Calculated properties

HgPbCl6 in R-3 / PET-MAD-S 1.6+D3(BJ) (machine-learned potential) / elastic stiffness coefficient c44 5.48 GPa / VRH Poisson's ratio 0.408 / speed of sound (longitudinal, polycrystalline) 2.720 km/s / isotropic aggregate V_S 1.071 km/s / Debye temperature (elastic) 122.1 K
hcp Ag / SevenNet-l3i5 (machine-learned potential) / Γ-point frequency of the computational cell's topmost phonon branch 149.8 cm^-1
Au3Cu in I4/mmm, (100) in-plane biaxial strain of +2.4% / DFT (LDA) / electronic DOS in a window of about ±0.2 eV centered on the Fermi energy 0.274 states/eV per atom / ⟨v_F⟩ 11.16 10⁵ m/s
WIr3 in Pm-3m / HISS (remark: without LO-TO splitting) / highest Γ-point phonon frequency 180 cm^-1
MnPtNi4 in Cmmm, ε_[100] = +0.75%, uniaxial / DFT-PBEsol / total magnetic moment per atom 1.0 μB/atom
ScPtNiIn in I-4m2 / hybrid DFT (HSE06) / electronic DOS in a window of about ±0.4 eV centered on the Fermi energy 0.417 states/eV per atom / Γ-point frequency of the computational cell's topmost phonon branch 245.9 cm^-1
YLu3C2F4 in Cm / LC-ωPBE / calculated band gap 6.5 eV
CaLaPTe in R3m / DFT-PBEsol (remark: without LO-TO splitting) / highest Γ-point phonon frequency 235 cm^-1
cubic K2GeF6 / DFT (r2SCAN) / electron effective mass m* 0.67 m₀
Sc2Sn2O7 in C2/m / MACE-MPA-0 (machine-learned potential) / polycrystalline shear modulus in the Voigt-Reuss-Hill approximation 35.96 GPa / Hill-averaged Young's modulus 97.12 GPa / Γ-point frequency of the computational cell's topmost phonon branch 881.9 cm^-1 / VRH Poisson's ratio 0.350 / speed of sound (longitudinal, polycrystalline) 5.910 km/s / isotropic aggregate V_S 2.836 km/s
Sc4SnN2Se in P-6m2 / DFT (r2SCAN) / basal-plane resistivity due to electron-phonon scattering at 300 K 18.96 uOhm cm / electron-phonon interaction constant lambda 0.278 / average distance an electron travels between collisions at 300 K 7.276 nm
Ge3S2BrCl in Cm / r²SCAN-L / electron effective mass m* 0.29 m₀
MgTiGa6 in P4/mmm / optB86b-vdW / volume per atom 17 A^3/atom
Sc2InGaO6 in P-3m1 / MACE-MPA-0+D3(BJ) (machine-learned potential) / polycrystalline shear modulus in the Voigt-Reuss-Hill approximation 44.20 GPa / Hill-averaged Young's modulus 121.1 GPa / elastic stiffness coefficient c11 230.3 GPa / elastic stiffness coefficient c12 188.2 GPa / elastic stiffness coefficient c13 81.11 GPa / elastic stiffness coefficient c33 245.6 GPa
Cs4BeSb2 in R-3m / DFT (r2SCAN) (remark: without LO-TO splitting) / highest Γ-point phonon frequency 707 cm^-1
Co8N in Fm-3m, on the lattice of Mn8N / optB86b-vdW / total magnetic moment per atom 1.5 μB/atom